Simulation summary

Q: What does rev-vdW-DF2 give for Zn_4 cluster on β-Si₃N₄(10-10) with 4.5 NH₂ and 4.5 NH groups per nm² (most favorable adsorption geometry found, cluster unreacted with the surface) (remark: the same calculation in r2SCAN+rVV10 missed its lab check; may include a change of the surface itself)?
A: The energy gain per atom on clustering of isolated adatoms (positive if clustering is favorable) is 0.18 eV, the ΔE for detaching one adatom to infinite separation on the surface is 0.60 eV, the formation energy per atom with respect to bulk metal is 0.73 eV, the binding energy per atom relative to free atoms (positive = bound) is 0.38 eV and the binding energy relative to separate adsorbed clusters of 2 and 2 atoms (positive if bound) is 0.61 eV.